Computed values

Calculations on Sb$_{Ge}$ (site 1 of 4) in PbSi$_{4}$CGe$_{4}$ (Imm2) (12.5% Sb doping) with DFT (LDA) yield a near-Fermi-level density of states (DOS, window half-width ≈ 0.4 eV) of 0.172 states/eV per atom. Calculations on Ti$_{2}$TaCo$_{3}$ (Cm) with DFT (r2SCAN) yield a near-Fermi-level density of states (DOS, window half-width ≈ 0.4 eV) of 0.876 states/eV per atom. With AM05, we obtain for Bi$_{2}$FeRuO$_{6}$ (R3) a near-Fermi-level density of states (DOS, window half-width ≈ 0.4 eV) of 0.699 states/eV per atom, a spin polarisation of the electronic states near the Fermi level of -0.77 % and a largest on-site spin moment of 3.458 μB. With DFT-PBEsol, we obtain for Cl$_{Te}$ in ThGeTe (I4/mmm) (sublattice concentration 1/10) (remark: doubtful) a near-Fermi-level density of states (DOS, window half-width ≈ 0.4 eV) of 0.283 states/eV per atom. With r2SCAN+rVV10, we obtain for neutral V$_{Ba}$ in BaPbSO$_{6}$ (F$\bar{4}$3m) (simulation box of 36 atoms) (remark: doubtful: the average over energy may be far from the value at the Fermi level itself, and can even change the other way) a near-Fermi-level density of states (DOS, window half-width ≈ 0.4 eV) of 0.874 states/eV per atom. With DFT-PBEsol, we obtain for B$_{C}$ in Nb$_{2}$C (P$\bar{3}$m1) (-1% biaxial strain in the (0001) plane, 1/9 doping) a near-Fermi-level density of states (DOS, window half-width ≈ 0.4 eV) of 0.516 states/eV per atom. Calculations on HfTiB4 (Immm) with DFT (r2SCAN) yield a near-Fermi-level density of states (DOS, window half-width ≈ 0.4 eV) of 0.114 states/eV per atom. With DFT-PBEsol, we obtain for GaAlNSb (P222$_{1}$) a near-Fermi-level density of states (DOS, window half-width ≈ 0.4 eV) of 0.394 states/eV per atom and a highest phonon frequency at q = 0 for the cell used in the calculation of 639.0 cm^-1. With DFT-PBE, we obtain for Zn$_{Co}$ in Fe$_{5}$Co$_{2}$ (Fmmm) (12.5% Zn doping) a near-Fermi-level density of states (DOS, window half-width ≈ 0.4 eV) of 0.923 states/eV per atom, a spin polarisation of the electronic states near the Fermi level of -18.25 %, a net spin magnetic moment per cell of 60.39 μB and a largest on-site spin moment of 2.612 μB. Calculations on a neutral N vacancy (next to 3 Hf and 3 Zr) in HfZr2N3 (P-3m1) (24-atom cell) with DFT-PBEsol yield a near-Fermi-level density of states (DOS, window half-width ≈ 0.4 eV) of 0.350 states/eV per atom. Calculations on F$_{O}$ in alpha-SnO (sublattice concentration 1/16) with r2SCAN+D3(BJ) yield a near-Fermi-level density of states (DOS, window half-width ≈ 0.4 eV) of 0.075 states/eV per atom. Calculations on BaGa$_{2}$H$_{2}$ (P$\bar{3}$m1) with DFT (r2SCAN) yield a near-Fermi-level density of states (DOS, window half-width ≈ 0.4 eV) of 0.057 states/eV per atom. Calculations on O$_{N}$ (site 2 of 3) in Hf$_{3}$CN$_{2}$ (P2/m) (sublattice concentration 1/8) with DFT (LDA) yield a near-Fermi-level density of states (DOS, window half-width ≈ 0.4 eV) of 0.267 states/eV per atom. Calculations on Al substituting for Si (next to 4 C) in Ge2SiC (P3m1) (1 in 8) with GFN1-xTB (tight binding) yield a near-Fermi-level density of states (DOS, window half-width ≈ 0.4 eV) of 0.110 states/eV per atom. Calculations on TiPt$_{2}$S$_{2}$Se$_{4}$ (P3m1) with LDA (VWN) yield a near-Fermi-level density of states (DOS, window half-width ≈ 0.4 eV) of 0.298 states/eV per atom. With DFT-PBE, we obtain for a neutral Be vacancy (site 3 of 10) in Be24HfMn (C2/m) (26-atom cell) a near-Fermi-level density of states (DOS, window half-width ≈ 0.4 eV) of 0.225 states/eV per atom, a spin polarisation of the electronic states near the Fermi level of 0.42 %, a net spin magnetic moment per cell of 2.093 μB and a largest on-site spin moment of 2.247 μB.